As measured, CuBi2O4 (P4/ncc) has a density of 8.64 g/cm³ (kusachiite, X-ray density). Calculations on kusachiite (CuBi2O4) with r2SCAN yield a theoretical density of 8.58 g/cc, an energy relative to the most stable decomposition products of -25 meV atom⁻¹ and a cohesive energy of 3.99 eV/atom.
Calculations on Ag3F4 (P2_1/c, monoclinic) with r2SCAN yield a theoretical density of 6.41 g/cc, an energy relative to the most stable decomposition products of 7 meV atom⁻¹ and a cohesive energy of 2.97 eV/atom.
With r2SCAN, we obtain for EuNi2Si2 (I4/mmm) a cell volume per atom of 15.6 Å^3/atom.
Calculations on Sr2SiSe4 (P2_1/c, monoclinic) with HSEsol yield an enthalpy of formation of -1.56 eV/atom.